Relaxed structures from a DFT study of interstitial C near the interface of SiO2 on the polar faces of 4H-SiC (model 3)

They can include metastable forms and reference structures, such as a clean host or a free molecule. Learned potentials proposed many of the starting structures, and made any amorphous part.

A periodic cell (C92H8O62Si119, charge +2), relaxed in r2SCAN:
281
Lattice="11.0972 0 0 -0.4268 11.089 0 -0.2774 0.1456 26.3739" pbc="T T T"
C 3.261 7.485 0.528
C 4.123 4.503 0.605
C 2.406 10.539 0.605
C 8.017 0.785 0.692
C 5.031 1.562 0.739
C 10.117 3.006 0.738
C 7.137 3.751 0.669
C 1.136 5.257 0.714
C 0.279 8.21 0.729
C 5.459 9.671 0.66
C 10.964 0.028 0.783
C 9.276 5.973 0.769
C 6.283 6.701 0.752
C 8.441 8.96 0.788
C 2.002 2.303 1.047
Si 2.855 5.755 1.244
Si 2.006 8.717 1.201
Si 6.728 2.043 1.335
Si 3.758 2.806 1.301
Si 0.699 3.562 1.33
Si 8.832 4.256 1.323
Si 5.845 4.981 1.301
Si -0.13 6.482 1.341
Si 7.989 7.188 1.333
Si 4.986 7.944 1.279
Si 4.173 10.919 1.277
Si 1.558 0.559 1.438
Si 9.69 1.294 1.36
Si 10.133 9.4 1.439
Si 7.128 10.173 1.37
C 2.869 5.746 3.149
C 2.022 8.714 3.131
C 9.702 1.291 3.228
C 6.724 2.031 3.209
C 3.719 2.783 3.215
C 0.731 3.518 3.237
C 8.839 4.25 3.209
C 5.848 4.984 3.186
C -0.118 6.481 3.219
C 7.993 7.223 3.214
C 4.987 7.951 3.17
C 7.138 10.168 3.23
C 4.146 10.906 3.172
C 1.585 0.55 3.285
C 10.134 9.425 3.279
Si 6.279 0.308 3.847
Si 5.445 3.271 3.84
Si 2.444 4.028 3.834
Si 7.558 5.486 3.837
Si 4.568 6.225 3.817
Si 1.597 6.979 3.813
Si 6.697 8.435 3.841
Si 3.717 9.183 3.82
Si 3.308 1.049 3.854
Si 0.304 1.796 3.884
Si 8.421 2.531 3.861
Si 10.54 4.764 3.855
Si 9.697 7.696 3.879
Si 0.748 9.9 3.884
Si 8.845 10.657 3.883
C 6.281 0.3 5.73
C 3.301 1.048 5.74
C 8.422 2.522 5.74
C 5.43 3.262 5.724
C 2.445 4.015 5.725
C 10.559 4.749 5.742
C 7.562 5.482 5.725
C 4.572 6.223 5.709
C 1.598 6.974 5.715
C 6.702 8.432 5.728
C 3.717 9.179 5.717
C 0.312 1.79 5.76
C 9.701 7.699 5.757
C 0.745 9.913 5.766
C 8.847 10.653 5.758
Si 5.85 4.995 6.349
Si 1.594 0.555 6.392
Si 9.7 1.29 6.38
Si 6.709 2.023 6.356
Si 3.722 2.777 6.359
Si 0.743 3.52 6.378
Si 8.848 4.253 6.36
Si 2.871 5.739 6.36
Si -0.104 6.479 6.375
Si 7.989 7.207 6.366
Si 4.993 7.943 6.357
Si 2.024 8.682 6.385
Si 10.128 9.421 6.397
Si 7.134 10.151 6.369
Si 4.148 10.897 6.365
C 9.705 1.283 8.249
C 6.706 2.021 8.227
C 3.717 2.773 8.237
C 8.859 4.254 8.233
C 5.848 4.99 8.228
C 2.866 5.731 8.248
C 7.999 7.207 8.243
C 4.993 7.938 8.242
C 7.141 10.143 8.249
C 4.145 10.894 8.245
C 1.59 0.555 8.281
C 0.747 3.515 8.261
C -0.101 6.48 8.262
C 2.019 8.681 8.274
C 10.134 9.424 8.285
Si 7.142 3.756 8.834
Si 10.976 0.059 8.927
Si 7.996 0.783 8.861
Si 4.988 1.536 8.867
Si 2.026 2.283 8.913
Si 10.134 3.006 8.873
Si 4.136 4.492 8.88
Si 1.167 5.242 8.906
Si 9.288 5.984 8.878
Si 6.292 6.717 8.865
Si 3.29 7.443 8.913
Si 0.317 8.199 8.938
Si 8.431 8.918 8.916
Si 5.428 9.659 8.879
Si 2.443 10.403 8.909
C 7.989 0.77 10.729
C 4.978 1.534 10.748
C 10.134 2.993 10.748
C 7.147 3.756 10.692
C 6.301 6.717 10.739
C 10.969 0.065 10.834
C 2.029 2.288 10.818
C 4.129 4.49 10.77
C 1.161 5.242 10.803
C 9.304 5.986 10.759
C 3.282 7.435 10.82
C 8.442 8.907 10.825
C 5.426 9.651 10.76
C 2.44 10.406 10.801
C 0.322 8.211 10.856
Si 6.706 2.023 11.284
Si 8.864 4.25 11.311
Si 5.858 4.988 11.305
Si 1.591 0.56 11.441
Si 9.651 1.294 11.43
Si 0.724 3.518 11.413
Si 8.008 7.162 11.436
Si 5.006 7.921 11.391
Si 7.137 10.139 11.388
Si 4.155 10.892 11.393
Si 3.745 2.781 11.468
Si 2.856 5.704 11.473
Si -0.101 6.481 11.464
Si 2.034 8.699 11.492
Si 10.134 9.439 11.517
C 6.703 1.997 13.092
C 8.893 4.255 13.13
C 5.845 4.986 13.118
C 1.595 0.588 13.32
C 0.697 3.518 13.29
C 5.014 7.88 13.262
C 7.127 10.109 13.259
C 4.178 10.882 13.273
C 9.6 1.3 13.352
C 3.78 2.78 13.444
C 2.853 5.675 13.428
C -0.075 6.488 13.382
C 8.015 7.111 13.36
C 2.068 8.722 13.424
C 10.142 9.461 13.475
Si 6.309 0.334 13.777
Si 0.228 1.796 13.847
Si 6.725 8.352 13.848
Si 3.348 1.023 13.924
Si 8.268 2.658 13.864
Si 5.635 3.303 13.893
Si 10.5 4.76 13.89
Si 7.522 5.268 13.884
Si 4.62 6.138 13.865
Si 2.376 3.915 14.045
Si 1.64 6.996 14.034
Si 9.702 7.685 14.02
Si 3.841 9.16 13.97
Si 8.764 10.66 14.002
Si 0.794 9.993 14.073
C 7.151 3.733 15.109
O 6.436 0.554 15.392
O 3.414 0.836 15.545
O 0.087 1.858 15.458
O 10.193 4.817 15.518
O 4.848 5.923 15.472
H 9.688 7.652 15.502
O 6.688 8.246 15.471
O 4.21 9.135 15.6
O 8.443 10.668 15.634
O 2.042 3.631 15.675
O 1.778 7.187 15.667
O 1.005 10.238 15.716
H 7.156 3.727 16.195
Si 1.013 2.636 16.527
Si 5.531 8.729 16.501
Si 7.094 11.088 16.456
Si 2.393 0.156 16.603
Si 10.507 4.865 17.103
Si 4.706 6.016 17.072
Si 1.867 6.73 17.218
O 1.703 1.437 17.347
O 6.279 9.94 17.284
O 7.904 1.185 17.469
O 0.002 3.417 17.518
O 3.17 5.83 17.481
O 0.575 5.87 17.49
O 5.197 7.508 17.507
O 5.512 4.827 17.793
O 2.712 10.51 17.821
O 9.321 5.453 18.043
O 1.847 7.829 18.405
Si 7.62 1.642 18.966
O 7.052 3.15 19.042
Si 5.729 4.073 19.204
Si 2.606 10.482 19.434
Si 9.642 6.215 19.462
O 10.54 7.583 19.462
O 4.478 3.139 19.64
O 6.589 0.637 19.726
Si 0.946 8.159 19.719
O 9.031 1.573 19.779
O 3.864 9.559 19.896
O 1.193 9.769 19.88
O 8.204 6.645 20.039
O 3.13 0.873 20.105
O 5.981 5.201 20.334
O 10.4 5.09 20.381
O 5.923 7.869 20.492
Si 3.896 2.133 20.78
Si 6.779 6.532 20.77
Si 4.8 8.9 21.03
O 1.412 7.516 21.149
Si 6.324 0.559 21.331
Si 9.122 1.585 21.374
O 5.118 1.562 21.694
O 2.938 2.964 21.78
Si 10.389 4.417 21.841
O 5.562 10.132 21.785
O 10.164 0.446 21.949
O 9.577 3.019 21.901
O 7.7 1.114 22.035
O 3.858 8.067 22.04
O 2.899 5.612 22.096
Si 2.53 7.183 22.264
O 7.086 6.369 22.363
O 0.739 4.156 22.48
Si 2.344 4.19 22.63
O 9.601 5.43 22.807
O 8.231 9.589 23.132
Si 9.368 10.692 23.237
Si 8.23 5.961 23.408
O 2.063 7.478 23.834
O -0.489 10.143 24.138
O 2.721 4.105 24.232
O 8.667 7.273 24.253
Si 7.888 8.643 24.418
O 7.682 4.952 24.52
O 9.372 0.69 24.574
O 5.281 3.913 24.647
O 6.318 8.48 24.634
O 7.428 2.41 24.659
O 4.155 6.305 24.743
O 3.933 9.056 24.663
O 6.14 11.03 24.652
O 3.47 0.365 24.867
Si 3.224 7.628 24.998
Si 3.954 4.724 25.103
O 1.324 0.823 25.181
Si 7.707 0.948 25.234
Si 6.797 3.806 25.192
Si 5.332 9.678 25.186
Si -0.596 11.219 25.376
C 2.526 0.19 25.581
O 8.45 9.414 25.742
H 4.765 1.729 26.017
H 9.844 3.179 26.012
H 0.801 5.391 25.989
H 6.028 6.825 26.034
H -0.097 8.333 26.008
H 9.02 6.124 26.054

A periodic cell (C92H8O62Si119, charge -1, net moment 1 μB), relaxed in r2SCAN:
281
Lattice="11.0972 0 0 -0.4268 11.089 0 -0.2774 0.1456 26.3739" pbc="T T T"
C 3.28 7.443 0.578
C -0.001 0.063 0.679
C 8.026 0.797 0.677
C 10.148 3.024 0.729
C 7.143 3.77 0.702
C 4.123 4.484 0.656
C 1.164 5.232 0.74
C 0.342 8.205 0.73
C 5.471 9.665 0.707
C 2.552 10.475 0.723
C 5.062 1.573 0.834
C 2.042 2.27 0.777
C 9.307 5.983 0.77
C 6.309 6.705 0.762
C 8.482 8.983 0.78
Si 9.76 1.284 1.269
Si 3.69 2.761 1.317
Si 0.798 3.469 1.292
Si 8.871 4.255 1.31
Si 5.846 4.982 1.317
Si 2.869 5.727 1.285
Si -0.087 6.473 1.334
Si 8.024 7.208 1.322
Si 5.014 7.945 1.286
Si 2.06 8.701 1.255
Si 10.209 9.456 1.347
Si 7.156 10.184 1.35
Si 1.658 0.638 1.391
Si 6.76 2.049 1.364
Si 4.253 10.924 1.39
C 9.744 1.289 3.19
C 6.763 2.041 3.245
C 3.762 2.789 3.241
C 0.754 3.526 3.224
C 8.872 4.257 3.211
C 5.873 4.991 3.21
C 2.893 5.74 3.19
C -0.085 6.484 3.225
C 8.024 7.229 3.216
C 5.015 7.948 3.194
C 2.059 8.704 3.176
C 10.178 9.44 3.236
C 7.17 10.175 3.234
C 1.636 0.545 3.27
C 4.198 10.912 3.261
Si 0.349 1.799 3.845
Si 8.469 2.529 3.842
Si 2.465 4.009 3.836
Si 10.586 4.752 3.841
Si 7.59 5.489 3.829
Si 4.593 6.225 3.83
Si 1.624 6.976 3.827
Si 9.736 7.714 3.848
Si 6.73 8.443 3.834
Si 3.753 9.183 3.846
Si 8.889 10.665 3.846
Si 6.328 0.318 3.873
Si 3.337 1.067 3.867
Si 5.458 3.269 3.852
Si 0.783 9.922 3.864
C 8.46 2.527 5.743
C 5.464 3.268 5.749
C 2.47 4.017 5.743
C 10.584 4.758 5.747
C 7.59 5.488 5.733
C 4.598 6.226 5.732
C 1.622 6.974 5.737
C 9.729 7.71 5.749
C 6.73 8.439 5.737
C 3.746 9.18 5.748
C 8.88 10.657 5.748
C 6.319 0.307 5.761
C 3.328 1.053 5.765
C 0.341 1.791 5.752
C 0.772 9.916 5.769
Si 1.619 0.56 6.382
Si 9.736 1.293 6.364
Si 6.745 2.036 6.358
Si 3.75 2.784 6.361
Si 0.767 3.521 6.365
Si 8.88 4.259 6.352
Si 5.88 4.996 6.352
Si 2.893 5.737 6.362
Si -0.084 6.481 6.366
Si 8.019 7.213 6.354
Si 5.022 7.946 6.362
Si 2.045 8.687 6.384
Si 10.159 9.428 6.382
Si 7.171 10.158 6.365
Si 4.177 10.905 6.37
C 6.734 2.027 8.242
C 8.88 4.258 8.24
C 5.872 4.997 8.242
C 8.023 7.212 8.247
C 1.611 0.559 8.287
C 9.728 1.286 8.25
C 3.741 2.779 8.251
C 0.766 3.518 8.266
C 2.888 5.736 8.261
C -0.082 6.485 8.268
C 5.018 7.943 8.257
C 2.04 8.686 8.285
C 10.156 9.428 8.287
C 7.168 10.147 8.258
C 4.17 10.9 8.261
Si 7.164 3.762 8.836
Si 10.998 0.064 8.92
Si 8.02 0.789 8.859
Si 5.011 1.544 8.868
Si 2.046 2.288 8.908
Si 10.154 3.009 8.868
Si 4.158 4.498 8.881
Si 1.185 5.246 8.9
Si 9.308 5.988 8.873
Si 6.316 6.723 8.865
Si 3.311 7.449 8.911
Si 0.337 8.205 8.932
Si 8.454 8.923 8.91
Si 5.453 9.666 8.878
Si 2.463 10.41 8.906
C 8.007 0.774 10.736
C 7.164 3.76 10.703
C 6.321 6.722 10.747
C -0.111 0.069 10.838
C 4.997 1.54 10.757
C 2.046 2.293 10.824
C 10.15 2.997 10.753
C 4.147 4.496 10.781
C 1.176 5.247 10.807
C 9.321 5.989 10.764
C 3.3 7.441 10.828
C 8.459 8.911 10.831
C 5.446 9.657 10.769
C 2.457 10.412 10.807
C 0.338 8.215 10.862
Si 6.725 2.026 11.284
Si 8.882 4.252 11.307
Si 5.876 4.992 11.306
Si 1.608 0.564 11.435
Si 9.67 1.297 11.424
Si 0.741 3.521 11.408
Si 8.027 7.165 11.432
Si 5.024 7.926 11.387
Si 7.157 10.143 11.386
Si 4.172 10.896 11.389
Si 3.761 2.784 11.464
Si 2.871 5.709 11.468
Si -0.085 6.484 11.459
Si 2.05 8.704 11.487
Si 10.15 9.443 11.511
C 6.715 2.002 13.098
C 8.903 4.261 13.131
C 5.855 4.993 13.125
C 1.605 0.595 13.322
C 0.708 3.525 13.293
C 5.026 7.888 13.264
C 7.138 10.116 13.266
C 4.188 10.887 13.276
C 9.613 1.306 13.355
C 2.86 5.685 13.433
C -0.066 6.492 13.386
C 8.027 7.117 13.363
C 2.078 8.729 13.428
C 3.791 2.785 13.455
C 10.149 9.467 13.479
Si 6.319 0.338 13.774
Si 0.24 1.801 13.841
Si 6.738 8.356 13.845
Si 3.358 1.025 13.923
Si 8.283 2.661 13.861
Si 5.647 3.307 13.893
Si 10.508 4.763 13.887
Si 7.535 5.272 13.881
Si 4.627 6.145 13.858
Si 2.387 3.922 14.041
Si 1.645 7.004 14.035
Si 9.713 7.69 14.017
Si 3.851 9.165 13.964
Si 8.773 10.669 14.005
Si 0.799 9.999 14.063
C 7.163 3.736 15.112
O 6.427 0.551 15.393
O 3.415 0.824 15.549
O 0.095 1.87 15.456
O 10.189 4.811 15.519
O 4.831 5.936 15.471
H 9.698 7.656 15.501
O 6.698 8.242 15.472
O 4.217 9.134 15.601
O 8.443 10.692 15.643
O 2.051 3.645 15.679
O 1.758 7.211 15.675
O 0.985 10.247 15.711
H 7.167 3.73 16.198
Si 1.017 2.651 16.522
Si 5.539 8.726 16.496
Si 7.087 11.1 16.461
Si 2.377 0.157 16.597
Si 10.488 4.864 17.106
Si 4.678 6.026 17.067
Si 1.83 6.756 17.227
O 1.706 1.45 17.34
O 6.285 9.935 17.281
O 7.859 1.194 17.485
O 0.005 3.423 17.519
O 0.548 5.878 17.481
O 3.142 5.869 17.485
O 5.2 7.506 17.505
O 5.446 4.808 17.775
O 2.656 10.488 17.82
O 9.293 5.434 18.042
O 1.784 7.828 18.434
Si 7.531 1.639 18.986
O 6.941 3.141 19.039
Si 5.627 4.069 19.203
O 10.463 7.576 19.45
Si 2.508 10.48 19.436
Si 9.556 6.212 19.471
O 4.358 3.154 19.628
O 6.471 0.63 19.7
Si 0.863 8.154 19.745
O 8.929 1.602 19.8
O 3.757 9.566 19.922
O 1.09 9.77 19.863
O 8.091 6.648 19.97
O 2.993 0.89 20.057
O 5.873 5.218 20.307
O 10.294 5.116 20.422
O 5.82 7.878 20.474
Si 3.753 2.142 20.761
Si 6.684 6.544 20.753
Si 4.7 8.897 21.051
O 1.319 7.526 21.176
Si 6.198 0.571 21.316
Si 8.996 1.613 21.412
O 4.957 1.539 21.659
O 2.786 2.963 21.751
O 5.462 10.14 21.774
O 9.429 3.072 21.904
Si 10.265 4.448 21.898
O 9.999 0.468 21.955
O 7.523 1.213 21.988
O 3.758 8.041 22.033
O 2.79 5.588 22.065
O 7 6.37 22.325
Si 2.435 7.155 22.301
O 0.623 4.175 22.507
Si 2.233 4.184 22.654
O 9.491 5.485 22.845
O 8.212 9.566 23.119
Si 9.219 10.799 23.338
Si 8.1 6.003 23.441
O 1.976 7.382 23.869
O -0.553 10.369 24.135
O 2.641 4.078 24.228
O 8.467 7.303 24.294
O 8.986 0.752 24.394
Si 7.742 8.723 24.431
O 7.529 4.983 24.513
O 6.173 8.629 24.639
O 3.84 8.913 24.647
O 5.995 11.098 24.643
O 7.274 2.457 24.679
O 5.18 3.867 24.689
O 4.078 6.222 24.747
O 1.897 0.193 24.933
Si 3.16 7.532 25.046
O 3.6 11.143 25.143
Si 7.59 0.975 25.195
Si 6.7 3.825 25.239
Si 3.863 4.66 25.161
Si 5.09 9.831 25.201
Si 0.256 0.457 25.254
O 8.4 9.43 25.733
C 2.475 10.984 25.674
H 9.897 3.184 26.003
H 0.861 5.373 26.013
H 6.033 6.847 26.041
H 0.008 8.346 26.005
H 4.793 1.716 26.116
H 9.053 6.143 26.054

A periodic cell (C92H8O62Si119, charge -1, net moment 1 μB), relaxed in r2SCAN:
281
Lattice="11.0972 0 0 -0.4268 11.089 0 -0.2774 0.1456 26.3739" pbc="T T T"
C 4.077 4.504 0.598
C 3.22 7.503 0.555
C 2.298 10.479 0.622
C 7.974 0.798 0.698
C 4.978 1.552 0.701
C 10.074 3.008 0.732
C 7.09 3.765 0.675
C 1.099 5.234 0.725
C 5.445 9.659 0.65
C 11.008 0.056 0.835
C 1.942 2.195 0.758
C 9.237 5.971 0.794
C 6.259 6.715 0.756
C 0.241 8.19 0.761
C 8.431 8.977 0.846
Si 2.812 5.756 1.241
Si 1.946 8.738 1.236
Si 4.074 10.904 1.197
Si 9.726 1.247 1.3
Si 6.685 2.029 1.312
Si 3.672 2.765 1.262
Si 0.68 3.494 1.298
Si 8.804 4.241 1.318
Si 5.804 4.986 1.294
Si -0.162 6.474 1.348
Si 4.958 7.957 1.279
Si 7.972 7.209 1.352
Si 10.153 9.489 1.412
Si 7.108 10.195 1.371
Si 1.489 0.528 1.517
C 4.111 10.901 3.148
C 9.665 1.297 3.233
C 6.679 2.035 3.204
C 3.686 2.781 3.178
C 0.705 3.504 3.206
C 8.808 4.244 3.216
C 5.814 4.988 3.189
C 2.838 5.745 3.157
C -0.146 6.469 3.236
C 7.963 7.22 3.236
C 4.959 7.953 3.18
C 1.985 8.699 3.175
C 7.109 10.172 3.244
C 10.113 9.419 3.301
C 1.575 0.553 3.353
Si 6.24 0.307 3.824
Si 3.285 1.052 3.848
Si 8.391 2.518 3.844
Si 5.393 3.266 3.819
Si 2.411 4.013 3.81
Si 10.526 4.741 3.84
Si 7.531 5.481 3.832
Si 4.537 6.227 3.811
Si 1.565 6.975 3.82
Si 6.672 8.442 3.839
Si 3.682 9.188 3.812
Si 0.271 1.79 3.876
Si 9.677 7.703 3.875
Si 0.717 9.907 3.902
Si 8.83 10.662 3.87
C 6.255 0.302 5.731
C 8.393 2.523 5.746
C 5.404 3.266 5.722
C 2.422 4.011 5.722
C 10.535 4.744 5.744
C 7.538 5.481 5.734
C 4.548 6.224 5.717
C 1.573 6.967 5.734
C 6.679 8.434 5.739
C 3.696 9.182 5.728
C 3.29 1.052 5.753
C 0.286 1.792 5.772
C 9.678 7.695 5.771
C 0.723 9.909 5.795
C 8.825 10.653 5.768
Si 6.683 2.029 6.345
Si 5.827 4.992 6.341
Si 1.575 0.558 6.383
Si 9.677 1.292 6.372
Si 3.701 2.779 6.352
Si 0.721 3.517 6.37
Si 8.827 4.251 6.351
Si 2.847 5.733 6.354
Si -0.13 6.471 6.371
Si 7.968 7.206 6.362
Si 4.971 7.946 6.353
Si 2.001 8.681 6.386
Si 10.107 9.42 6.395
Si 7.114 10.157 6.36
Si 4.128 10.901 6.363
C 6.688 2.022 8.233
C 3.701 2.776 8.244
C 8.842 4.255 8.239
C 5.831 4.991 8.234
C 1.575 0.557 8.29
C 9.687 1.285 8.256
C 0.73 3.517 8.268
C 2.85 5.73 8.256
C -0.118 6.479 8.272
C 7.981 7.208 8.251
C 4.976 7.94 8.252
C 2.005 8.68 8.288
C 10.116 9.424 8.297
C 7.123 10.146 8.256
C 4.13 10.895 8.257
Si 7.126 3.757 8.831
Si 10.961 0.061 8.922
Si 7.979 0.786 8.858
Si 4.972 1.539 8.866
Si 2.01 2.285 8.909
Si 10.117 3.007 8.87
Si 4.121 4.494 8.877
Si 1.151 5.242 8.904
Si 9.271 5.985 8.875
Si 6.276 6.718 8.862
Si 3.275 7.444 8.912
Si 0.301 8.2 8.935
Si 8.413 8.921 8.913
Si 5.413 9.662 8.879
Si 2.428 10.405 8.909
C 7.978 0.773 10.736
C 7.137 3.757 10.7
C 6.292 6.718 10.746
C 10.96 0.068 10.84
C 4.969 1.537 10.757
C 2.019 2.29 10.825
C 10.124 2.996 10.754
C 4.121 4.492 10.778
C 1.152 5.244 10.812
C 9.295 5.987 10.766
C 3.274 7.435 10.831
C 8.431 8.91 10.834
C 5.418 9.653 10.771
C 2.433 10.408 10.813
C 0.314 8.213 10.864
Si 6.697 2.024 11.284
Si 8.857 4.25 11.31
Si 5.85 4.988 11.304
Si 1.584 0.561 11.438
Si 9.644 1.295 11.424
Si 0.716 3.518 11.411
Si 8 7.163 11.432
Si 4.999 7.922 11.391
Si 7.13 10.142 11.389
Si 4.15 10.894 11.396
Si 3.736 2.782 11.463
Si 2.849 5.704 11.473
Si -0.108 6.482 11.463
Si 2.028 8.699 11.493
Si 10.128 9.44 11.512
C 6.698 2.003 13.097
C 8.891 4.261 13.136
C 5.841 4.99 13.122
C 1.591 0.592 13.325
C 0.691 3.521 13.296
C 5.012 7.886 13.27
C 7.123 10.117 13.269
C 4.18 10.889 13.289
C 9.595 1.303 13.355
C 3.774 2.787 13.449
C 2.851 5.678 13.44
C -0.076 6.492 13.389
C 8.012 7.116 13.363
C 2.067 8.724 13.438
C 10.141 9.464 13.48
Si 6.315 0.343 13.793
Si 0.223 1.797 13.844
Si 6.726 8.358 13.846
Si 3.346 1.03 13.921
Si 8.267 2.66 13.861
Si 5.631 3.306 13.892
Si 10.5 4.765 13.891
Si 7.52 5.272 13.882
Si 4.62 6.141 13.868
Si 2.371 3.916 14.046
Si 1.641 6.995 14.044
Si 9.7 7.688 14.018
Si 3.842 9.165 13.974
Si 8.766 10.662 14
Si 0.794 9.996 14.073
C 7.149 3.735 15.111
O 6.473 0.581 15.412
O 3.412 0.857 15.546
O 0.079 1.855 15.459
O 10.212 4.835 15.526
O 4.859 5.935 15.479
H 9.685 7.656 15.501
O 6.698 8.254 15.473
O 4.221 9.145 15.609
O 8.462 10.663 15.638
O 2.032 3.631 15.683
O 1.787 7.172 15.686
O 1.014 10.242 15.722
H 7.159 3.726 16.196
Si 0.999 2.635 16.528
Si 5.548 8.744 16.503
Si 7.13 11.104 16.477
Si 2.401 0.166 16.603
Si 10.522 4.877 17.112
Si 4.75 6.022 17.081
Si 1.898 6.722 17.239
O 1.693 1.437 17.349
O 6.297 9.952 17.285
O 7.997 1.159 17.515
O -0.021 3.409 17.517
O 0.629 5.829 17.519
O 3.216 5.838 17.504
O 5.227 7.52 17.512
O 5.59 4.843 17.784
O 2.75 10.536 17.809
O 9.34 5.504 18.029
O 1.864 7.832 18.415
Si 7.724 1.614 19.027
O 7.134 3.13 19.045
Si 5.814 4.065 19.19
O 10.545 7.64 19.414
Si 2.633 10.521 19.427
Si 9.646 6.272 19.455
O 4.533 3.152 19.573
O 6.651 0.614 19.725
Si 0.946 8.212 19.712
O 1.202 9.822 19.825
O 9.106 1.512 19.879
O 3.877 9.586 19.896
O 8.201 6.711 20.003
O 3.151 0.921 20.071
O 6.045 5.194 20.322
O 10.405 5.162 20.373
O 5.9 7.852 20.523
Si 3.938 2.179 20.743
Si 6.805 6.542 20.789
Si 4.799 8.921 21.049
O 1.375 7.612 21.162
Si 6.368 0.57 21.336
Si 9.171 1.601 21.505
O 5.167 1.602 21.619
O 3.001 3.058 21.716
Si 10.372 4.46 21.834
O 5.579 10.146 21.779
O 9.445 3.146 21.855
O 3.826 8.117 22.043
O 7.712 1.118 22.05
O 2.818 5.692 22.067
O 10.288 0.676 22.22
Si 2.483 7.263 22.292
O 0.737 4.107 22.391
O 7.145 6.356 22.36
Si 2.335 4.238 22.594
O 9.672 5.517 22.817
O 8.808 9.659 23.342
Si 8.274 5.975 23.446
Si 9.657 11.021 23.664
O 2.022 7.582 23.847
C 2.966 0.365 23.992
O 3.944 1.028 24.049
O 2.707 4.181 24.18
O 8.677 7.271 24.297
Si 8.053 8.732 24.433
O -0.014 10.783 24.379
O 7.749 4.902 24.502
O 6.439 8.578 24.486
O 9.12 0.845 24.577
O 5.269 4.099 24.606
O 7.173 2.411 24.666
O 4.082 6.381 24.743
O 3.957 9.098 24.669
O 6.059 11.054 24.655
Si 3.179 7.706 25.039
Si 3.908 4.797 25.106
Si 7.641 0.98 25.222
Si 6.748 3.85 25.198
Si 5.398 9.661 25.173
Si 1.586 0.292 25.385
O 1.552 1.942 25.712
O 8.466 9.413 25.823
H 4.707 1.722 25.976
H 9.816 3.141 26.007
H 0.77 5.385 26
H 6.021 6.855 26.036
H -0.112 8.36 26.039
H 8.985 6.134 26.079
